Simulation summary

When Hf migration by the interstitial mechanism in CaF2 [Fm-3m] (path: the lowest for long-range travel, charge +2) is calculated with DFT-PBEsol (remark: a rival form or path lies close; the supercell may bias an open shell's anisotropy; not checked against measurements), the lowest principal component of the activation elastic dipole tensor, transition state minus the orientation average of the ground state (positive if the crystal expands) is -0.6 eV, the ΔP_2 (ΔP_1 ≤ ΔP_2 ≤ ΔP_3), principal values of the saddle-point elastic dipole minus the orientation-averaged ground-state dipole, positive = expansive is 8.2 eV and the max. principal value of the migration dipole tensor, transition state minus orientational average of the ground state (> 0 for expansion) is 12.0 eV. When Ga migration by the interstitial mechanism in theta-Al2O3 [C2/m] (path: the lowest for long-range travel along one line, charge +3) is calculated with DFT-PBEsol (remark: a rival form or path lies close; not checked against measurements), the lowest principal component of the activation elastic dipole tensor, transition state minus the orientation average of the ground state (positive if the crystal expands) is -5.1 eV, the ΔP_2 (ΔP_1 ≤ ΔP_2 ≤ ΔP_3), principal values of the saddle-point elastic dipole minus the orientation-averaged ground-state dipole, positive = expansive is -1.7 eV and the max. principal value of the migration dipole tensor, transition state minus orientational average of the ground state (> 0 for expansion) is 4.9 eV.